First-principles data

| Compound | Symmetry | Case | Theory | Remark | Result |
|---|---|---|---|---|---|
| formation of GeH$_2$ClSiCl$_3$ from SiCl$_4$ and GeH$_2$ via gas-phase insertion | - | - | r²SCAN-D4//ωB97X-D3(BJ) | - | reaction enthalpy ΔH$_r$ (298 K) -166.6 kJ mol⁻¹ |
| tantalum(III) nitride | P$\bar{6}$2m | vacancy-assisted Ir migration, on the Ta sublattice, in a pair with one Ta vacancy | optB86b-vdW on r²SCAN geometries | not checked against measurements; may not be converged with the cell's size | solute–vacancy binding energy (positive = attractive) 0.04 eV |
| indium gallium zinc oxide | P2/m | In monovacancy complexed with a W-for-In substitution, row-ordered Ga/Zn, charge state -1, S = 1/2, at the In site (6 O, average distance 2.19 Å) and the In site (6 O, average distance 2.19 Å), approximately C1 symmetry | r²SCAN on HSE06 geometries | sensitive to the k-mesh | integrated spin density summed over all Ga sites 0.01 electrons; integrated spin density summed over all In sites 0.05 electrons; integrated spin density summed over all O sites 0.20 electrons; integrated spin density summed over all W sites 0.74 electrons; integrated spin density summed over all Zn sites 0.00 electrons |
| hydrolysis of Si-O in the SiF$_2$-O linkage of the SiF$_2$O(SiH$_2$O) ring (cluster model of strained SiO$_2$) by water with H$_3$PO$_4$ assisting, in aqueous solution | - | 3 added explicit waters, c(etchant) = 1 mol/L, along the associative path | PBE0-D3(BJ)/SMD//B3LYP-D4 | this method missed its lab check | complexation free energy at 25 °C (reactant complex minus separated reactants) 26.0 kJ mol⁻¹; G$_{rel}$ of the intermediate (adduct, 25 °C, separated reactants as reference) -34.8 kJ mol⁻¹; G(product complex) − G(separated reactants) at 25 °C -110.7 kJ mol⁻¹ |
| monoclinic hafnium dioxide | - | Sn-for-Hf substitution complexed with a C-for-O substitution, 4-fold Hf-coordinated O site, mean distance 2.20 Å, total magnetic moment 2 μB for q = 0 and 1 μB for q = -1, metastable configuration for q = 0 | HSE06 + one-dimensional multiphonon theory | one charge is never the lowest (negative U); the host also self-traps holes; other routes probably dominate; such values missed their lab check badly, and real capture can be far faster | direct MPE hole capture cross section at 300 K (initial charge -1) 6.6e-24 cm²; direct MPE hole capture cross section at 150 K (initial charge -1) 1.1e-24 cm²; direct MPE hole capture cross section at 450 K (initial charge -1) 5.3e-23 cm²; hole trapping coefficient at 300 K via direct multiphonon emission, trap charge state -1 prior to capture 4.4e-17 cm³/s; thermal activation energy of σ$_p$ near 300 K, hole capture by the defect in charge state -1 0.11 eV |
| SiO$_2$(101) surface (α-cristobalite) bearing 4.9 OH/nm² as single silanols | - | reaction O-WCl4* + H2O + H2O → O-WCl3(OH)* + HCl + H2O (co-reactant's ligand exchange; following O-H* + WCl5 → O-WCl4* + HCl; the grafted W is bonded to one O and one OH of the surface), surface cell area 1.63 nm² | transition-state theory on r²SCAN+rVV10 | this method missed its lab check on barriers; a higher saddle may lie on the way; a lower path may exist; the products lie above the transition state; the saddle may be that of another motion | common logarithm of the rate constant in s⁻¹ for the adsorbed reactant to cross the barrier at 100 °C -2.0; common logarithm of the rate constant in s⁻¹ for the adsorbed reactant to cross the barrier at 200 °C 1.7; common logarithm of the rate constant in s⁻¹ for the adsorbed reactant to cross the barrier at 300 °C 4.0; common logarithm of the rate constant in s⁻¹ for the adsorbed reactant to cross the barrier at 400 °C 5.7 |
| the aqueous cleavage of the Hf-O bond of Hf(OH)3-OHf(OH)3 (a cluster model of HfO2) by HF | - | 6 further explicit waters, etchant at 1 mol/L, a path on which the metal first binds the new group | ωB97M-V/SMD//B3LYP-D4 | this method missed its lab check; includes the metal's uptake of water; the metal may hold too few waters; forms with a further bridge, which can be much lower, were left out | electronic energy of the entrance-channel complex relative to the separated-reactant asymptote -225.9 kJ mol⁻¹; electronic energy of the first saddle point (Hf–F bond formation) measured from the separated reactants -199.7 kJ mol⁻¹; ΔE$_{el}$ of the intermediate vs. separated reactants (scissile bond intact, new non-aqua ligand on the metal) -264.7 kJ mol⁻¹; electronic energy of the hafnium–oxygen bond cleavage transition state (TS2) referenced to the infinitely separated reactants -206.2 kJ mol⁻¹; E$_{el}$(product complex) − E$_{el}$(separated reactants) -232.1 kJ mol⁻¹ |
| homogeneous gas-phase protolytic reaction between NbCl$_5$ and CH$_3$SH producing Nb(CH$_3$S)Cl$_4$ and HCl | - | - | transition-state theory with Eckart tunneling on CCSD(T)//ωB97X-D3(BJ) | the same calculation in ωB97M-V missed its lab check on rates; its basis overbinds saddles with such heavy atoms, so the barrier is probably too low | log₁₀ of the second-order rate constant (cm³ molecule⁻¹ s⁻¹) in the infinite-pressure limit at 100 °C -16.9; log₁₀ of the second-order rate constant (cm³ molecule⁻¹ s⁻¹) in the infinite-pressure limit at 200 °C -16.3; log₁₀ of the second-order rate constant (cm³ molecule⁻¹ s⁻¹) in the infinite-pressure limit at 300 °C -15.9; log₁₀ of the second-order rate constant (cm³ molecule⁻¹ s⁻¹) in the infinite-pressure limit at 400 °C -15.6 |
| CH$_3$CH$_2$CH_ads → CH$_3$CH$_2$C_ads + H_ads on aluminum-terminated Ni$_2$Al$_3$(10$\bar{1}$1) | - | - | harmonic transition-state theory on RPBE//rev-vdW-DF2 | - | log10(k$_f$/s⁻¹) at 200 °C -1.8; log10(k$_f$/s⁻¹) at 300 °C 0.8; log10(k$_f$/s⁻¹) at 400 °C 2.7; log10 of the reverse rate coefficient in s⁻¹ per surface site at 300 °C, for unit coverages of the reacting species -2.4 |
| RhAl | Pm-3m | Au on Rh's site | DFT-r2SCAN | - | q$_{Bader}$(Au) -1.92 e; Au site moment, m(Au) 0 μ_B; defect relaxation volume 5.6 Å3; minimum Au-Al distance 2.65 Å; minimum Au-Rh distance 2.98 Å |
| amorphous In-Ga-Zn oxide (In:Ga:Zn = 1:2:1) | - | Ga atom (bonded to 5 O at 1.86 to 2.11 Å), defect-free, quenched sample 7 | DFT-r2SCAN | such values missed their lab check; a learned potential made the glass | ⁷¹Ga quadrupolar coupling constant C_Q -20.9 MHz; η$_Q$ 0.25 |
| InMe3 adsorbed on bare Ge(111), with adatoms and rest atoms (2×2) | - | coverage 0.60 per nm², reacted: split into InC2H6 (on Ge) and CH3 (on Ge), 1 In-C bond opened | rev-vdW-DF2//r²SCAN+rVV10 | the same calculation in r2SCAN+rVV10 missed its lab check; other products may be lower | reactive adsorption energy relative to the gas-phase molecule (negative = exothermic) -1.70 eV |